{"formula": "Nb6GaAl", "sg": "P-6m2", "xc": "MACE-MPA-0 (machine-learned potential)", "lowest zone-centre optic mode frequency (negative when imaginary) [cm-1]": -27.35}
{"formula": "ZrHfSi", "sg": "I4/mmm", "xc": "PBEsol", "remark": "without LO-TO splitting", "highest optical phonon frequency at Γ [cm-1]": 338}
{"formula": "AgTiPt6", "sg": "P4/mmm", "xc": "r2SCAN", "average volume per atom [Å³/atom]": 15.4}
{"formula": "AgSc2AsSe2", "sg": "I-4m2", "xc": "optB88-vdW", "average volume per atom [Å³/atom]": 27.9}